Computed values

Pt2Rh [#141] / HSE06 / electronic density of states near the Fermi level (within about 0.4 eV): 1.230 states/eV per atom
COZr4 [#30], O_i^{×}, 24-atom cell / r2SCAN+D3(BJ) / electronic density of states near the Fermi level (within about 0.4 eV): 0.595 states/eV per atom